{"compound": "orthorhombic TiCo(1 0 0) surface", "space_group": "Pnma", "system": "5.2 Å thick film", "method": "r2SCAN+rVV10", "work function [eV]": 3.46}
{"compound": "tetragonal Ti₈GaC₄", "space_group": "I4/m", "system": "Zr_{Ti} center (site 2 of 2), x_Zr = 12.5%", "method": "MS0", "average DOS within approximately ±0.4 eV of the Fermi level [states/eV per atom]": 0.551}
{"compound": "double perovskite K₂LiAlH₆", "method": "AM05", "theoretical Eg [eV]": 2.30}
{"compound": "trigonal TaNb₂CN₂", "space_group": "P3m1", "system": "neutral Nb_{Ta} center (site 2 of 2), 48-atom supercell, elemental reference states", "method": "r2SCAN-L", "remark": "doubtful: it includes the strain energy of another functional's geometry", "E_f [eV]": -0.12}
{"compound": "monoclinic Ag₈In₃(1 0 0) surface", "space_group": "C2/m", "system": "13.5 Å thick film", "method": "HSE06", "remark": "doubtful: it includes the strain energy of another functional's geometry", "surface energy σ [J m-2]": 0.89}
{"compound": "HoAu2", "space_group": "I4/mmm", "method": "r²SCAN", "total magnetic moment per atom [Bohr magnetons per atom]": 1.21}
{"compound": "NbCoSi", "space_group": "F-43m", "method": "OFR2", "reciprocal of the direction-averaged inverse hole effective mass [m_0]": 0.559}
{"compound": "hexagonal ScZn₂(10-10) surface", "space_group": "P6₃/mmc", "system": "4.5 Å thick film", "method": "optPBE-vdW", "average DOS within approximately ±0.2 eV of the Fermi level [states/eV per atom]": 1.167}